DFT results

compound	space group	functional	average interband ε₂ between 800 and 2500 nm
AgSc2Si3	#69	r2SCAN meta-GGA	30
Y8SiTe4Se3	#166	r²SCAN+rVV10	16